Task: estimate the r2SCAN+D3(BJ) result for a sheet of 2H-SnS2 in P-3m1 (2 layers).
Answer: m_e* 0.40 m_e

Q: What does DFT-LDA give for a two-dimensional crystal of In5GaTe2Se4 in Cm (2 layers thick)?
A: The m_e* is 0.14 m_e.